DFT results

The reaction HfCl4 → HfCl3* + Cl* at a full inhibitor layer of benzotriazole (bound by benzotriazole + OH* → C6H4N3* + H2O; 4.2 per nm²), less one molecule per cell, on a-HfO2 with an OH site density of 6.7 sites/nm² (at a gas pressure of 10 Pa, in a 1.19 nm² simulation cell) was studied in transition-state theory on ωB97M-V//r2SCAN+rVV10 (remark: not checked against measurements; from a constrained structure, not a true saddle; one patch of a glass that a learned potential made; other bonds change too; the product can fall back, so it assumes a further step that takes 1 s; the top may be a constrained point on the way into the layer; with estimated vibrations), where its log10 of the net turnover frequency in s⁻¹ at 150 °C, neglecting competing reactions equals 3.0, its log10 of the net turnover frequency in s⁻¹ at 250 °C, neglecting competing reactions equals 1.1 and its log10 of the net turnover frequency in s⁻¹ at 350 °C, neglecting competing reactions equals -1.2.